Computed values

When GeSi7 (Cm) (+3.6% biaxial strain in the (001) plane, other dimensions held) is calculated with DFT-PBEsol, the strain energy is 33.54 meV/atom and the ⟨σ_∥⟩ (tension positive) is 6.778 GPa. When PtS (P4₂/mmc, no. 131) ((100) plane strained biaxially by +3%, remaining dimensions unchanged) is calculated with rev-vdW-DF2, the strain energy is 36.24 meV/atom and the ⟨σ_∥⟩ (tension positive) is 9.399 GPa. When hexagonal WSi2 (P6222) (+2% biaxial strain in the (11-20) plane) is calculated with PET-MAD-S 1.6 (machine-learned potential), the strain energy is 14.39 meV/atom and the ⟨σ_∥⟩ (tension positive) is 8.501 GPa. We ran MEAM (force field) on CoMn (R3̄m, no. 166) (strained +2.4% in shear between [112̄0] and [0001]) and found that its strain energy is 1.090 meV/atom and its shear stress component is 1.263 GPa. We ran DFT (LDA) on Se₄TiZr (P2/m, no. 10) (biaxially strained by +3% in the (100) plane) and found that its strain energy is 16.28 meV/atom and its ⟨σ_∥⟩ (tension positive) is 3.836 GPa. We ran PET-OMat-S (machine-learned potential) on ErHfC4 (Pmmm) (+0.5% biaxial strain in the (010) plane) and found that its strain energy is 0.736 meV/atom and its ⟨σ_∥⟩ (tension positive) is 2.264 GPa. When GaAlAs2 (P3m1) (+2.4% biaxial strain in the (0001) plane) is calculated with GFN1-xTB (tight binding), the strain energy is 10.21 meV/atom and the ⟨σ_∥⟩ (tension positive) is 2.755 GPa. We ran GFN1-xTB (tight binding) on GeSi₂ (Imm2, no. 44) (biaxially strained by -0.8% in the (001) plane) and found that its strain energy is 1.136 meV/atom and its ⟨σ_∥⟩ (tension positive) is -1.008 GPa. We ran SevenNet-0 (machine-learned potential) on GeO₄Sn (Cmmm, no. 65) (strained +1.5% in shear between [010] and [001]) and found that its strain energy is 0.525 meV/atom and its shear stress component is 1.006 GPa. When Ge₉Si₇ (Pm, no. 6) (biaxially strained by +1.2% in the (100) plane) is calculated with CHGNet 0.3.0 (machine-learned potential), the strain energy is 1.054 meV/atom and the ⟨σ_∥⟩ (tension positive) is 0.611 GPa. When Hf3Ni2Si3 (Cmcm) (-1% biaxial strain in the (001) plane) is calculated with PET-OMat-S (machine-learned potential), the strain energy is 3.071 meV/atom and the ⟨σ_∥⟩ (tension positive) is -3.242 GPa. We ran MACE-MPA-0+D3(BJ) (machine-learned potential) on O₆PbSrTi₂ (P4/mmm, no. 123) (biaxially strained by +2% in the (001) plane) and found that its strain energy is 9.967 meV/atom and its ⟨σ_∥⟩ (tension positive) is 6.306 GPa. When C₃ScZr₂ (I4/mmm, no. 139) ((110) plane strained biaxially by +4.5%, remaining dimensions unchanged) is calculated with CHGNet 0.3.0 (machine-learned potential), the strain energy is 69.12 meV/atom and the ⟨σ_∥⟩ (tension positive) is 16.61 GPa. When a two-dimensional crystal of Ga₅InSeTe₅ (ε_biax = +1.5% in plane) is calculated with DFT-PBE, the strain energy is 2.578 meV/atom and the mean normal membrane stress (tension positive) is 0.726 N/m. When GeN₂OSi (P2₁, no. 4) (biaxially strained by -1.5% in the (010) plane) is calculated with DFT-PBEsol, the strain energy is 4.715 meV/atom and the ⟨σ_∥⟩ (tension positive) is -3.523 GPa. When Pb₄Se₄SnTe (R3m, no. 160) (biaxially strained by -0.75% in the (0001) plane) is calculated with rev-vdW-DF2, the strain energy is 0.747 meV/atom and the ⟨σ_∥⟩ (tension positive) is -0.519 GPa. When CuPt-type GaInP₂ (biaxially strained by -2% in the (0001) plane) is calculated with GFN1-xTB (tight binding), the strain energy is 8.454 meV/atom and the ⟨σ_∥⟩ (tension positive) is -2.903 GPa. We ran PBE+D3(BJ) on Bi₂S₃Sb₂Se₃ (R3m, no. 160) (under uniaxial strain of +1.5% in the [11̄00] direction) and found that its strain energy is 1.167 meV/atom and its stress along the uniaxial loading direction (positive for tension) is 0.979 GPa. We ran DFT-PBE on Cs2HF (R-3m) (+2.4% uniaxial strain along [0001], other dimensions held) and found that its strain energy is 1.019 meV/atom and its stress along the uniaxial loading direction (positive for tension) is 0.551 GPa. We ran rigid-ion Morse (force field) on Mg₂O₃Zn (C2/m, no. 12) (biaxially strained by -3% in the (001) plane) and found that its strain energy is 19.89 meV/atom and its ⟨σ_∥⟩ (tension positive) is -11.92 GPa. When high quartz (O₂Si) (biaxially strained by -2.4% in the (101̄0) plane) is calculated with DFT-PBEsol, the strain energy is 10.39 meV/atom and the ⟨σ_∥⟩ (tension positive) is -4.821 GPa. When 4H-ZnS (P63mc) (+1.6% biaxial strain in the (0001) plane, other dimensions held) is calculated with PET-MAD-S 1.6 (machine-learned potential), the strain energy is 5.453 meV/atom and the ⟨σ_∥⟩ (tension positive) is 2.697 GPa. When 2H-AsIn (biaxially strained by +1.5% in the (0001) plane) is calculated with GFN1-xTB (tight binding), the strain energy is 3.422 meV/atom and the ⟨σ_∥⟩ (tension positive) is 1.305 GPa. We ran DFT-PBEsol on BaSrTiZrO6 (F-43m) (-2.4% biaxial strain in the (001) plane, other dimensions held) and found that its strain energy is 22.33 meV/atom and its ⟨σ_∥⟩ (tension positive) is -11.85 GPa. When ZrGe3O8 (C222) (-3% biaxial strain in the (100) plane) is calculated with PET-OMat-S (machine-learned potential), the strain energy is 15.63 meV/atom and the ⟨σ_∥⟩ (tension positive) is -7.232 GPa. We ran Stillinger-Weber (force field) on HgS₂Zn (P3m1, no. 156) (biaxially strained by -1% in the (101̄0) plane) and found that its strain energy is 1.847 meV/atom and its ⟨σ_∥⟩ (tension positive) is -1.342 GPa. When AlInO3 (R-3c) (-1% biaxial strain in the (0001) plane) is calculated with DFT-PBE, the strain energy is 3.294 meV/atom and the ⟨σ_∥⟩ (tension positive) is -4.878 GPa. We ran DFT (LDA) on Ge₂SSeSn₂Te₂ (Pm, no. 6) ((001) plane strained biaxially by +3%, remaining dimensions unchanged) (remark: doubtful) and found that its strain energy is 11.80 meV/atom. We ran DFT (r2SCAN) on Hg₅S₄Te (I4̄m2, no. 119) (biaxially strained by +3% in the (100) plane) and found that its strain energy is 11.74 meV/atom and its ⟨σ_∥⟩ (tension positive) is 2.306 GPa. We ran PET-MAD-S 1.6 (machine-learned potential) on Ba2SnTiO6 (Fm-3m) (-3% uniaxial strain along [110]) and found that its strain energy is 10.76 meV/atom and its stress along the uniaxial loading direction (positive for tension) is -8.669 GPa. When Cd₂MgSe₆Zn₃ (P31m, no. 157) (+2.4% strain along [11̄00], no Poisson relaxation) is calculated with PBE+U (remark: doubtful: it includes the strain energy of another functional's geometry), the strain energy is -11.50 meV/atom. When N₃Ta₅W (Cm, no. 8) (biaxially strained by -1% in the (100) plane) is calculated with PET-OMAD-S (machine-learned potential), the strain energy is 3.561 meV/atom and the ⟨σ_∥⟩ (tension positive) is -4.417 GPa.